Ga2 Hf1 Mo5 [P-4m2] / r²SCAN / calculated band gap: 0.0 eV
Er1 Mg2 [I4_1/amd] / MS-PBEl / calculated band gap: 0.0 eV